Simulation summary

Formula; Space group; System; Theory; Result
HfO2; -; recoil event initiated on the oxygen sublattice, monoclinic baddeleyite, a < b < c, β = 99°, PKA site CN = 4 (Hf), N = 192 atoms, T = 0 K, recoil angle ≈ 3° to [100] and 61° to a bonded neighbor's direction, O atom 2.8 Å ahead at impact parameter 1.1 Å, E_PKA = 42.8 eV, one MD run; r2SCAN molecular dynamics; "distance between the recoiling atom and its original site 27.44 fs into the recoil 4.68 Å; distance between the recoiling atom and its original site 41.25 fs into the recoil 5.31 Å; distance between the recoiling atom and its original site 62.71 fs into the recoil 6.36 Å; distance between the recoiling atom and its original site 93.6 fs into the recoil 6.38 Å; distance between the recoiling atom and its original site 140.85 fs into the recoil 7.19 Å; distance between the recoiling atom and its original site 208.33 fs into the recoil 7.27 Å"
BN; F-43m, No. 216; recoil event initiated on the nitrogen sublattice, primary knock-on atom with 4 bonds to B, given 29.7 eV of kinetic energy roughly 3° from [100], 52° from head-on with a bonded neighbor, aimed 0.2 Å wide of the N atom 3.6 Å ahead, one 184-atom simulation at 0 K; r2SCAN molecular dynamics; "distance between the recoiling atom and its original site 26.95 fs into the recoil 2.61 Å; distance between the recoiling atom and its original site 39.63 fs into the recoil 3.02 Å; distance between the recoiling atom and its original site 58.65 fs into the recoil 3.25 Å; distance between the recoiling atom and its original site 87.87 fs into the recoil 2.73 Å; distance between the recoiling atom and its original site 131.21 fs into the recoil 3.04 Å"
AlF3; -; recoil event initiated on the aluminum sublattice, α-AlF3, CN = 6 (F), 176 atoms, 0 K, knock-on along the Miller–Bravais direction [1 -0.14 -0.86 -0.18], 22° from the closest bond, miss distance 0.5 Å to the F atom 4.1 Å in front, one MD run with 56.3 eV PKA energy; r2SCAN molecular dynamics; "distance between the recoiling atom and its original site 405.87 fs into the recoil 2.71 Å; distance between the recoiling atom and its original site 609.49 fs into the recoil 1.69 Å"
WS2; -; recoiling W atom, 2H polytype, bonded to 6 S, 150-atom cell at 0 K, at r2SCAN+rVV10's lattice, kicked along [1 -0.71 -0.29 -0.73], 24° from pointing at a bonded neighbour, on a line that passes 1.0 Å from the S atom 2.2 Å ahead, one trajectory after a recoil of 18.8 eV; r2SCAN molecular dynamics; "distance between the recoiling atom and its original site 10.43 fs into the recoil 0.45 Å; distance between the recoiling atom and its original site 13.19 fs into the recoil 0.56 Å; distance between the recoiling atom and its original site 19.23 fs into the recoil 0.78 Å; distance between the recoiling atom and its original site 29.25 fs into the recoil 1.07 Å; distance between the recoiling atom and its original site 41.56 fs into the recoil 1.38 Å; distance between the recoiling atom and its original site 62.91 fs into the recoil 1.88 Å"
GaN; P63mc, No. 186; recoil event initiated on the gallium sublattice, wurtzite phase, 51.4 eV PKA bonded to 4 N, 192 atoms, T = 0 K, launched ~3° off [10-10] and 59° off the vector to a bonded neighbor, aimed to miss the N atom 3.7 Å ahead by 0.6 Å, one MD run; r2SCAN molecular dynamics; distance between the recoiling atom and its original site 651.57 fs into the recoil 3.84 Å
GaP; F-43m, No. 216; recoil event initiated on the gallium sublattice, primary knock-on atom with 4 bonds to P, given 27.1 eV of kinetic energy along [-1 0.15 0.55], 46° from head-on with a bonded neighbor, aimed 1.1 Å wide of the P atom 4.4 Å ahead, one 144-atom simulation at 0 K; r2SCAN molecular dynamics; "distance between the recoiling atom and its original site 58.31 fs into the recoil 3.43 Å; distance between the recoiling atom and its original site 85.65 fs into the recoil 3.99 Å; distance between the recoiling atom and its original site 130.96 fs into the recoil 4.89 Å; distance between the recoiling atom and its original site 196.35 fs into the recoil 5.95 Å; distance between the recoiling atom and its original site 293.5 fs into the recoil 6.14 Å; distance between the recoiling atom and its original site 436.8 fs into the recoil 6.57 Å"
Sb2Te3; -; recoil event initiated on the tellurium sublattice, tetradymite structure, primary knock-on atom coordinated by 3 Sb, 140-atom simulation cell at 0 K with the r2SCAN+rVV10 lattice, recoil roughly antiparallel to one bond (about 3° off), 86° from the nearest bond direction, 122° from [0001], straight-line path passing 1.2 Å from the Te atom 3.7 Å ahead, single 11.9 eV recoil event; r2SCAN molecular dynamics; distance between the recoiling atom and its original site 885.47 fs into the recoil 3.88 Å
WSe2; -; recoil event initiated on the selenium sublattice, 2H polytype (3 W neighbours), 150-atom box at 0 K on the r2SCAN+rVV10 lattice, knock-on velocity parallel to [-0.18 -0.82 1 0.12], 50° from head-on at a bonded neighbour, clearing the W atom 4.1 Å ahead by 0.8 Å, single 51.4 eV knock-on run; r2SCAN molecular dynamics; "distance between the recoiling atom and its original site 6.07 fs into the recoil 0.67 Å; distance between the recoiling atom and its original site 8.15 fs into the recoil 0.90 Å; distance between the recoiling atom and its original site 12.47 fs into the recoil 1.34 Å; distance between the recoiling atom and its original site 18.24 fs into the recoil 1.90 Å; distance between the recoiling atom and its original site 27.93 fs into the recoil 2.65 Å; distance between the recoiling atom and its original site 41.49 fs into the recoil 2.97 Å"